First-principles data

cubic scandium dodecaboride by r²SCAN, harmonic => softest optical mode frequency at the Γ point (r2SCAN, negative for an unstable mode) -58 cm-1, highest zone-centre mode frequency from r²SCAN, neglecting LO–TO splitting 1108 cm-1, r2SCAN minimum phonon frequency ω_min over cell-doubling modes (< 0 if imaginary) 123 cm-1, r2SCAN imaginary soft-mode frequency (most negative value, 0 if none) -58 cm-1, r²SCAN maximum phonon frequency ω_max 1108 cm-1
Zn2GeS4 (space group #82), temperature: 300 by Boltzmann equation in r²SCAN => Tr(κ_L)/3 at 300 K from DFT (r2SCAN) and the Boltzmann transport equation 11.05 W/m-K, smallest eigenvalue of the κ_L tensor at 300 K (r2SCAN-BTE) 10.38 W/m-K, κ_L,max/κ_L,min at 300 K (r2SCAN, BTE) 1.10, r2SCAN Boltzmann-equation mean phonon linewidth relative to frequency at 300 K 0.95 %, proportion of κ_L due to wave-like phonon tunnelling at 300 K (Boltzmann equation, r2SCAN) 0.65 %
Sn2Te3 (space group #166) by r²SCAN+rVV10 => shear modulus 9 GPa, elastic modulus (E) 24 GPa
ScHfTi2Sb2 (space group #107), (001) slab by r2SCAN meta-GGA => γ_surf 1.14 J m-2
ullmannite-type NiSbSe, (201) slab, spin-restricted by r2SCAN meta-GGA => WF 4.73 eV
MgZr5Ru6 (space group #71), (123) slab by r2SCAN meta-GGA => γ_surf 2.32 J m-2
Zn2GeSiAs4 (space group #82) by HSE06 hybrid DFT => BTE-calculated κ_latt in the direction of easiest heat flow at 300 K (DFT-HSE06) 19.33 W/m-K, Δκ_L/κ_L from natural to isotopically pure composition (HSE06, 300 K) 3.34 %
Fe6CoSi (space group #166), (10-11) slab by r2SCAN meta-GGA => γ_surf 2.39 J m-2
wurtzite-derived zinc silicon nitride by r²SCAN+rVV10 => E_f -1.02 eV per atom
lead nickel vanadate (space group #110) by r²SCAN+U => net magnetic moment μ 0.00 μB per atom
Cr6Re7 (space group #166) by r2SCAN meta-GGA => shear modulus 130 GPa, elastic modulus (E) 346 GPa
titanium monoarsenide (space group #194) by r²SCAN+rVV10 => volumetric mass density 5.95 g/cm3, formation energy with respect to competing phases -148 meV atom⁻¹, cohesive energy of the solid 5.07 eV per atom, DOS at E_F 0.46 per eV per atom
Ge2TeSe (space group #166), (01-12) slab by r2SCAN meta-GGA (remark: perhaps lowered by a distortion) => γ_surf 0.17 J m-2
Nb2PS10 (space group P21212) by r²SCAN+D4 => compression modulus 15 GPa
chalcopyrite lithium gallium ditelluride (space group #122) by r2SCAN meta-GGA => largest principal value of the r2SCAN BTE lattice thermal conductivity tensor at 300 K 8.11 W/m-K
AgZn2GaSe4 (space group #121) by r2SCAN meta-GGA => largest principal value of the r2SCAN BTE lattice thermal conductivity tensor at 300 K 3.00 W/m-K